(0001) surface of β-Si3N4 covered by 6.0 NH2 and 6.0 NH per nm², reaction N-H* + HfCl4 → N-HfCl3* + HCl (first ligand exchange), A = 1.50 nm² per surface cell by RPBE//r2SCAN+rVV10 (remark: not checked against measurements) -> E_ads before reaction (negative = bound) -0.07 eV
clean monoclinic ZrO2(001) surface, etch step *ZrF3 + HF(g) → *ZrF3-F + H (on 1 F) (HF splitting its H-F bond; once the site has reacted with 3 HF), simulation cell of 1.07 nm² by HSE06-D3(BJ)//r2SCAN+rVV10 (remark: not checked against measurements; the surface is metastable, as it has a lower form) -> adsorption energy E_ads before reaction (negative = exothermic) -0.63 eV, ΔE of the same dissociation, separated reactants to lowest-energy product found, bonding not necessarily as in the equation 0.05 eV
pristine Ni(111) surface, reaction NH3 → NH2* + H* (dissociative adsorption), A = 0.83 nm² per surface cell by rev-vdW-DF2//r2SCAN+rVV10 (remark: not checked against measurements) -> E_ads before reaction (negative = bound) -0.96 eV, product energy referenced to the separated reactants -0.86 eV
clean GaP (001) 2×4 mixed-dimer structure, reaction Si2H6(g) → SiH3* + SiH3* (dissociative adsorption; SiH3 goes to the Ga atom and SiH3 to the P atom) at the two atoms of one dimer (bare Ga and bare P), in-plane supercell area of 2.36 nm² by r2SCAN+rVV10 (remark: not checked against measurements) -> adsorption energy E_ads of the reactant (negative = exothermic) -0.43 eV, E_product − E_separated reactants at the lowest-energy site found -1.27 eV
anatase TiO2(001) surface hydroxylated with 4.7 singly coordinated (terminal) OH per nm², reaction O-H* + Ti(OtBu)4 → O-Ti(OtBu)3* + tBuOH (first ligand exchange), A = 1.28 nm² per surface cell by HSE06-D3(BJ)//r2SCAN+rVV10 (remark: not checked against measurements; crowded by its periodic images) -> E_ads before reaction (negative = bound) -1.50 eV
bare hexagonal La2O3(0001), etch step *LaBr2 + HBr(g) → *LaBr2-Br + H (on 1 O), where Br is shared with La (HBr splitting its H-Br bond; once the site has reacted with 2 HBr), simulation cell of 1.20 nm² by r2SCAN+rVV10 (remark: not checked against measurements) -> adsorption energy E_ads before reaction (negative = exothermic) -0.36 eV, relative energy of the product (separated reactants = 0) -2.27 eV
hydroxylated (101) face of α-cristobalite (SiO2) bearing 4.9 Q³ silanols per nm², etch step (*O)3SiF + HF(g) → (*O)2SiF2 + *OH (HF breaking the Si-O back bond; biaxially strained by +2%), simulation cell of 1.70 nm² by HSE06-D3(BJ)//r2SCAN+rVV10 (remark: not checked against measurements) -> adsorption energy E_ads before reaction (negative = exothermic) -0.71 eV, relative energy of the product (separated reactants = 0) -0.03 eV, energy change on forming the product from the separated reactants at the most favourable site identified -0.29 eV
otherwise clean GaN(10-10) surface, reaction NH3(g) + CH3* → NH2* + CH4(g) (exchange with a surface group; the molecule's H atom bonds to the surface group's C atom, and the rest of the molecule stays on the surface) at a surface Sc atom next to N, H adsorbed on a neighbouring N atom, 1.32 nm² slab cell by rev-vdW-DF2//r2SCAN+rVV10 (remark: not checked against measurements) -> E_ads before reaction (negative = bound) -1.59 eV, E_rxn (separated products vs. separated reactants) -1.97 eV, reaction energy ΔE, separated reactants → adsorbed products (before desorption) -2.24 eV, desorption energy of the gas-phase product 0.27 eV
Ge(100)-(2×1), with one Cl on each dimer atom, etch step (*Ge)2GeCl2 + H2O(g) → (*Ge)GeCl2(OH) + *GeH (H2O breaking the Ge-Ge back bond; once the site has reacted with 1 Cl2), 1.28 nm² cell by rev-vdW-DF2//r2SCAN+rVV10 (remark: not checked against measurements; includes the strain of a crowded layer) -> adsorption energy E_ads before reaction (negative = exothermic) -0.42 eV, relative energy of the product (separated reactants = 0) -0.34 eV
H-terminated Si(100)-(2×1) with one H per dimer atom, reaction Si-H* + Co(iPr-amd)2 → Si-Co(iPr-amd)* + HiPr-amd (ligand exchange on a hydrogen-ended surface; iPr-amd = N,N'-diisopropylacetamidinato), A = 1.18 nm² per surface cell by r2SCAN+rVV10 (remark: not checked against measurements; a structure isn't fully relaxed) -> E_ads before reaction (negative = bound) -0.80 eV, E_rxn (separated products vs. separated reactants) 0.51 eV, energy of the separated products relative to the separated reactants, at the best site found 0.05 eV, reaction energy ΔE, separated reactants → adsorbed products (before desorption) -1.05 eV
clean w-ZnO(10-10), reaction ZnEt2 → ZnEt* + Et* (dissociative adsorption), A = 1.34 nm² per surface cell by r2SCAN+rVV10 (remark: not checked against measurements) -> E_ads before reaction (negative = bound) -1.80 eV, product energy referenced to the separated reactants -1.78 eV, best-site reaction energy, separated reactants to product (best of the sites found) -1.83 eV
Si0.5Ge0.5(100) with OH-terminated Si and H-terminated Ge on every dimer, on alternate sides of the row, reaction O-H* + Si2Cl6 → O-Si(SiCl3)Cl2* + HCl (first ligand exchange; SiCl3 = trichlorosilyl), A = 1.22 nm² per surface cell by HSE06-D3(BJ)//r2SCAN+rVV10 (remark: not checked against measurements; one random arrangement of the alloy) -> E_ads before reaction (negative = bound) -0.71 eV, E_rxn (separated products vs. separated reactants) -0.78 eV, energy of the separated products relative to the separated reactants, at the best site found -0.86 eV, reaction energy ΔE, separated reactants → adsorbed products (before desorption) -1.06 eV, desorption energy of the gas-phase product 0.28 eV
fluorinated m-HfO2(-111) with 18.3 F/nm², ligand transfer F* + Al(CH3)3 → CH3* + AlF(CH3)2, which hands CH3 to a top Hf atom (originally bonded to 5 F and 3 O; already with 1 CH3 in place of as many F), surface area of 1.31 nm² per cell by rev-vdW-DF2//r2SCAN+rVV10 (remark: not checked against measurements; the starting surface has a lower form; the surface is metastable, as it has a lower form) -> E_ads before reaction (negative = bound) -0.64 eV, overall reaction energy for the lowest-energy surface structure found, separated reactants to separated products 0.58 eV
hydrogen-covered GaN(0001), reaction Zn(C2H5)2(g) + H* → ZnC2H5* + C2H6(g) (exchange with a surface group; the molecule's C atom bonds to the surface group's H atom, and the rest of the molecule stays on the surface) at a surface Ga atom, 0.75 ML H coverage, 1.05 nm² surface cell by RPBE//r2SCAN+rVV10 (remark: not checked against measurements) -> E_ads before reaction (negative = bound) 0.20 eV, E_rxn (separated products vs. separated reactants) -0.80 eV
fluorinated In2O3(111) surface of the bixbyite phase at a F coverage of 3.4 nm⁻², ligand transfer F* + Ga(NMe2)3 → NMe2* + GaF(NMe2)2, which hands NMe2 to a top In atom (originally bonded to 3 O and 3 F), surface area of 1.78 nm² per cell by HSE06-D3(BJ)//r2SCAN+rVV10 (remark: not checked against measurements; the reagent may bind far more strongly at the surface's O) -> E_ads before reaction (negative = bound) -3.04 eV
hydroxylated α-Al2O3(0001), with 15.3 bridging OH per nm², reaction O-H* + GeH4 → O-GeH3* + H2 (first ligand exchange), 1.37 nm² cell by r2SCAN+rVV10 (remark: not checked against measurements) -> adsorption energy E_ads of the reactant (negative = exothermic) -0.28 eV, energy of reaction ΔEr (reactants and products both separated) 0.04 eV, E(separated products) − E(separated reactants) at the best site found -0.18 eV, ΔE (separated reactants → adsorbed products, before desorption) -0.06 eV, E_des of the gas-phase product 0.09 eV
β-ZrF4(100) plus one ZrF4 formula unit, ligand transfer F* + NbCl5 → Cl* + NbFCl4, which hands Cl to the added Zr atom (originally bonded to 6 F), surface area of 1.54 nm² per cell by r2SCAN+rVV10 (remark: not checked against measurements) -> E_ads before reaction (negative = bound) -1.16 eV, reaction energy at infinite separation of both reactants and products 0.03 eV, reaction energy before product desorption, relative to the separated reactants -1.19 eV, desorption energy of the volatile product 1.22 eV
H-saturated diamond(111) with every topmost C atom capped by one H, etch step (*C)3CH + CF3(g) → (*C)3C• + CHF3(g) (CF3• taking H), simulation cell of 0.88 nm² by HSE06-D3(BJ)//r2SCAN+rVV10 with a ωB97M-V cluster correction (remark: not checked against measurements) -> adsorption energy E_ads before reaction (negative = exothermic) -0.15 eV, energy of reaction for infinitely separated reactants and products -0.26 eV, energy of the adsorbed products relative to the separated reactants -0.51 eV, desorption energy E_des of the volatile product 0.25 eV
clean GaAs(111)A-2×2, reaction Ga(CH3)3(g) → Ga(CH3)2* + CH3* (dissociative adsorption; Ga(CH3)2 goes to the As atom and CH3 to the Ga atom) at two bonded surface atoms (bare Ga and bare As), 1.66 nm² cell by r2SCAN+rVV10 (remark: not checked against measurements) -> E_ads before reaction (negative = bound) -0.67 eV, product energy referenced to the separated reactants -1.23 eV